P impurity at the fcc-Cu Σ13(431)[$\bar{1}$11] STGB, Cu-site substitution at the loosest site, GB area per solute 0.98 nm²; r2SCAN (remark: this method missed its lab check); E$_{seg}$ vs. substitutional solute in bulk Cu (E$_{seg}$ < 0: segregation favored): -0.18 eV